Calculations on CuAs2Te2 (space group R-3m, No. 166) with rev-vdW-DF2 yield a calculated density of 6.48 g/cm^3 and a DOS at EF of 0.67 per eV per atom.
Calculations on LuAlO3 (space group Ia-3) with HSE06 yield a calculated minimum vertical gap between the valence and conduction bands of 6.41 eV.
Calculations on BaMn2Te6 (space group I4/mmm) with r²SCAN+rVV10 yield a net magnetic moment μ of 0.00 Bohr magnetons per atom.
Calculations on the (121) surface of Cs3AsTe4 (space group Pnma) with r²SCAN+rVV10 yield an E_surf of 0.30 J/m^2.
With HSE06, we obtain for LiZnInAsP (space group P3m1, No. 156) a m*_DOS,h (HSE06) of 0.45 m_0, a density of states effective mass for electrons mde with the HSE06 hybrid functional of 0.12 m_0, a p-type Fermi surface complexity factor calculated with the HSE06 hybrid functional of 1.0, a mh* in the lightest direction (HSE06) of 0.34 m_0, a largest eigenvalue of the HSE06 hole effective mass tensor of 1.59 m_0 and a HSE06 minimum direct VB1–VB2 splitting near the VBM of 0.13 eV.
Calculations on the ZnIn2SnN4 (1 1 0) surface (space group Pmn21, No. 31) with r²SCAN+rVV10 yield an E_surf of 1.57 J/m^2.
Calculations on Al4O3(AsO4)2 (space group R32) with r²SCAN+D4 yield a calculated density of 4.14 g/cm^3 and a formation energy with respect to competing phases of 135 meV/atom.
With r2SCAN, we obtain for Mn2PdAl2B2 (space group Cmmm, No. 65) a largest local moment of 2.52 μ_B, a magnetization of 0.00 T, a magnitude of the spin polarisation P at the Fermi energy of 0.00 % and a magnetic energy difference ΔE = E_other − EFM (lowest-energy other order) of -98 meV per magnetic atom.